{"formula": "NiAlS₂", "sg": "No. 122", "xc": "DFT (r2SCAN)", "DOS within ~0.2 eV of E_F [states/eV per atom]": 0.462, "spin polarisation near the Fermi level [%]": -99.97, "largest single-site spin moment (m_max) [μB]": 0.833}
{"formula": "heazlewoodite-type trinickel diselenide (0001) surface", "case": "9.5 Å thick film", "xc": "hybrid DFT (HSE06)", "DOS within ~0.2 eV of E_F [states/eV per atom]": 0.498}
{"formula": "Ca4IrPt", "sg": "C2/c", "case": "(001) surface, 5.2 Å film", "xc": "DFT (r2SCAN)", "DOS within ~0.2 eV of E_F [states/eV per atom]": 0.497}
{"formula": "La2CoSi", "sg": "R3m", "case": "(11-20) surface, 8.1 Å film", "xc": "HISS", "DOS within ~0.2 eV of E_F [states/eV per atom]": 0.404}
{"formula": "V₃Ag₂ (110) surface", "sg": "No. 139", "case": "4.2 Å thick film", "xc": "hybrid DFT (HSE06)", "DOS within ~0.2 eV of E_F [states/eV per atom]": 0.784}
{"formula": "TiWN", "sg": "I41md", "xc": "rev-vdW-DF2", "DOS within ~0.2 eV of E_F [states/eV per atom]": 0.537}
{"formula": "CsCl-type CaPd", "sg": "Pm-3m", "case": "(110) surface, 9.8 Å film", "xc": "r2SCAN+D3(BJ)-ATM", "DOS within ~0.2 eV of E_F [states/eV per atom]": 0.385}
{"formula": "V₄Cr₅ (110) surface", "sg": "No. 139", "case": "6.1 Å thick film", "xc": "HISS", "DOS within ~0.2 eV of E_F [states/eV per atom]": 0.674}
{"formula": "Y₅ScAl₄ (110) surface", "sg": "No. 123", "case": "5.0 Å thick film", "xc": "DFT (PBEsol)", "remark": "doubtful", "DOS within ~0.2 eV of E_F [states/eV per atom]": 1.142}
{"formula": "Ca₆NiSb₂ (101̄0) surface", "sg": "No. 189", "case": "14.2 Å thick film", "xc": "hybrid DFT (HSE06)", "DOS within ~0.2 eV of E_F [states/eV per atom]": 0.391}
{"formula": "TiVZn₄ (110) surface", "sg": "No. 123", "case": "5.8 Å thick film", "xc": "WC", "DOS within ~0.2 eV of E_F [states/eV per atom]": 0.861}
{"formula": "YSi2", "sg": "P6/mmm", "case": "(10-11) surface, 10.4 Å film", "xc": "DFT (PBEsol)", "DOS within ~0.2 eV of E_F [states/eV per atom]": 0.470}
{"formula": "TaPtZn₂ (110) surface", "sg": "No. 99", "case": "4.0 Å thick film", "xc": "hybrid DFT (HSE06)", "remark": "doubtful", "DOS within ~0.2 eV of E_F [states/eV per atom]": 0.541}
{"formula": "TaIr2", "sg": "I41/amd", "case": "(001) surface, 12.0 Å film", "xc": "HSE03", "DOS within ~0.2 eV of E_F [states/eV per atom]": 0.478}
{"formula": "Hf₃Si₂ (100) surface", "sg": "No. 127", "case": "17.4 Å thick film", "xc": "hybrid DFT (HSE06)", "DOS within ~0.2 eV of E_F [states/eV per atom]": 0.526}
{"formula": "Sr₂CuOsO₆", "sg": "No. 87", "xc": "DFT (PBEsol)", "DOS within ~0.2 eV of E_F [states/eV per atom]": 0.514, "spin polarisation near the Fermi level [%]": 87.55, "largest single-site spin moment (m_max) [μB]": 0.691}
{"formula": "Au₂Al (001) surface", "sg": "No. 62", "case": "17.7 Å thick film", "xc": "HSEsol", "DOS within ~0.2 eV of E_F [states/eV per atom]": 0.246}
{"formula": "Ag₄Al₃", "sg": "No. 12", "xc": "optB86b-vdW", "DOS within ~0.2 eV of E_F [states/eV per atom]": 0.294}
{"formula": "TaCu₅", "case": "thin film exposing the (101) face, approximately 10 Å in thickness, {301}-oriented in the parent tetragonal frame, platinum in place of the outermost copper", "xc": "DFT (r2SCAN)", "DOS within ~0.2 eV of E_F [states/eV per atom]": 0.467}
{"formula": "Cr4AuGaC2", "sg": "P-6m2", "xc": "DFT (r2SCAN)", "DOS within ~0.2 eV of E_F [states/eV per atom]": 0.963, "Voigt–Reuss–Hill shear modulus [GPa]": 92.44, "modulus of elasticity (Hill average) [GPa]": 241.6, "elastic modulus C11 [GPa]": 350.7, "elastic modulus C12 [GPa]": 120.8, "elastic modulus C13 [GPa]": 147.4}
{"formula": "ScPd₇Ga₂ (100) surface", "sg": "No. 139", "case": "4.0 Å thick film", "xc": "DFT (PBEsol)", "remark": "doubtful", "DOS within ~0.2 eV of E_F [states/eV per atom]": 0.469}
{"formula": "Rb2AcOsO6", "sg": "Fm-3m", "xc": "DFT (r2SCAN)", "DOS within ~0.2 eV of E_F [states/eV per atom]": 0.510}
{"formula": "La₅YIn₆ (001) surface", "sg": "No. 71", "case": "8.2 Å thick film", "xc": "DFT (PBEsol)", "DOS within ~0.2 eV of E_F [states/eV per atom]": 1.192}
{"formula": "WSnS₂Te₂", "sg": "No. 8", "xc": "DFT (LDA)", "DOS within ~0.2 eV of E_F [states/eV per atom]": 0.362}
{"formula": "Au₄Cu₃ (100) surface", "sg": "No. 139", "case": "7.3 Å thick film", "xc": "hybrid DFT (HSE06)", "DOS within ~0.2 eV of E_F [states/eV per atom]": 0.233}
{"formula": "Y₃PtPd₂Sn₃ (101̄0) surface", "sg": "No. 189", "case": "12.9 Å thick film", "xc": "HSEsol", "DOS within ~0.2 eV of E_F [states/eV per atom]": 0.449}
{"formula": "L12 titanium trialuminide (111) surface", "case": "4.6 Å thick film", "xc": "DFT (PBEsol)", "DOS within ~0.2 eV of E_F [states/eV per atom]": 0.941}
{"formula": "IrRhZnAl (110) surface", "sg": "No. 216", "case": "8.4 Å thick film", "xc": "r2SCAN+SOC", "remark": "doubtful", "DOS within ~0.2 eV of E_F [states/eV per atom]": 0.479}
{"formula": "V5Cr", "sg": "Cmmm", "case": "(100) surface, 8.3 Å film", "xc": "DFT (r2SCAN)", "DOS within ~0.2 eV of E_F [states/eV per atom]": 1.341}
{"formula": "Ti₄PtZn (110) surface", "sg": "No. 123", "case": "8.8 Å thick film", "xc": "DFT (PBEsol)", "DOS within ~0.2 eV of E_F [states/eV per atom]": 1.240}
{"formula": "BaMg₅Pt₂", "sg": "No. 71", "xc": "hybrid DFT (HSE06)", "DOS within ~0.2 eV of E_F [states/eV per atom]": 0.460}
{"formula": "Hf₄AlP", "sg": "No. 97", "xc": "DFT (LDA)", "DOS within ~0.2 eV of E_F [states/eV per atom]": 0.425}